DFT results

tetragonal Al4Mn3 (space group I4/mmm) was studied in revTPSS, where its formation enthalpy equals -0.2 eV per atom. tetragonal ordered Mg0.4Cd0.6Se (space group I-4m2) was studied in r²SCAN, where its formation enthalpy equals -1.0 eV per atom. Within r²SCAN, rhombohedral TaTiC2 (space group R-3m) is found to have a formation enthalpy of -0.9 eV per atom. Within r²SCAN, monoclinic MgAg2SiSe3S (space group Pc) is found to have a formation enthalpy of -0.7 eV per atom. Within r²SCAN, orthorhombic Al2YN3 (space group Cmc2_1) is found to have a formation enthalpy of -1.6 eV per atom. Within r²SCAN, orthorhombic Ga3CuSc2 (space group Pmm2) is found to have a formation enthalpy of -0.6 eV per atom. orthorhombic Zn2CuF5 (space group Cmcm) was studied in r²SCAN, where its formation enthalpy equals -2.1 eV per atom. Within r²SCAN, orthorhombic Sn3InY2 (space group Amm2) is found to have a formation enthalpy of -0.6 eV per atom. Within r²SCAN, SrLaSi4 (space group I-4m2) is found to have a formation enthalpy of -0.6 eV per atom. orthorhombic CdFe2Sc6 (space group Immm) was studied in r²SCAN, where its formation enthalpy equals -0.1 eV per atom. Within r²SCAN, cubic Zn4B6O13 (space group I-43m) is found to have a formation enthalpy of -2.3 eV per atom. Within r²SCAN, orthorhombic SnSe2 (space group Fdd2) is found to have a formation enthalpy of -0.4 eV per atom. When SnSe2 (P-3m1) is measured, the formation enthalpy is -121.34 kJ/mol, or -0.41919 eV/atom.